CsB2PO6 (space group Pna21) by DFT-r2SCAN -> bulk modulus 29 GPa
Ti$_{4}$Os$_{3}$ (space group I4/mmm, #139) by DFT-r2SCAN -> bulk modulus 228 GPa
Mg$_{3}$BeS$_{4}$ (space group R3m, #160) by DFT-r2SCAN -> bulk modulus 73 GPa
Ni$_{2}$FeF$_{6}$ (space group Pbcn, #60) by r2SCAN+U -> bulk modulus 112 GPa
TaNb$_{5}$Sn$_{2}$ (space group P4/mmm, #123) by DFT-r2SCAN -> bulk modulus 169 GPa
CaCdO2 (space group Fd-3m) by DFT-r2SCAN -> bulk modulus 131 GPa
OsIr$_{7}$Al$_{8}$ (space group Pm$\bar{3}$m, #221) by DFT-r2SCAN -> bulk modulus 254 GPa
anatase HfO$_{2}$ by DFT-r2SCAN -> bulk modulus 195 GPa; vs measured: HfO2 (PbCl2 type, Pnma): bulk modulus 340 GPa
CdZn$_{2}$TeBr$_{4}$ (space group I$\bar{4}$m2, #119) by DFT-r2SCAN -> bulk modulus 12 GPa
Ag$_{2}$NOF$_{7}$ (space group P2$_{1}$, #4) by r2SCAN+rVV10 -> bulk modulus 27 GPa
Mo$_{5}$B$_{6}$ (space group Cmmm, #65) by DFT-r2SCAN -> bulk modulus 324 GPa
MgCoCrS$_{4}$ (space group Imma, #74) by DFT-r2SCAN -> bulk modulus 95 GPa
ScTiFeCo (space group F$\bar{4}$3m, #216) by DFT-r2SCAN -> bulk modulus 123 GPa
NiSi3P4 (space group I-42m) by DFT-r2SCAN -> bulk modulus 116 GPa
LiSr$_{4}$CeCd$_{4}$P$_{7}$ (space group R3m, #160) by DFT-r2SCAN -> bulk modulus 58 GPa
CuSi$_{2}$BAs$_{4}$ (space group I$\bar{4}$, #82) by DFT-r2SCAN -> bulk modulus 95 GPa